Computed values

At the r2SCAN+rVV10 with HSE06 band edges level, cubic Pd3Sn(110)/monoclinic Cu2GeSe3(010) (remark: this method failed a lab check: a barrier's change between two metals on one substrate) shows an Ec − EF at the interface of -0.03 eV and an EF − Ev at the interface of 0.51 eV.
According to r2SCAN+rVV10, PbF2(111) covered by Ru(0001) has an equilibrium interface separation deq of 2.21 Å.
At the dielectric-dependent PBE0 level, a-Si0.7Zn0.3O1.7/WS2 monolayer (remark: a learned potential made the glass; this method failed its lab check) shows a computed energy gap of the insulator of 7.600 eV.
According to r2SCAN+rVV10, the rhombohedral As(0001)/cubic Cr(111) interface has an ideal work of separation (W_sep) of 2.81 J/m², a shortest nearest-neighbour distance across the interface of 2.44 Å and a ΔΦ (As relative to Cr) of 0.49 eV.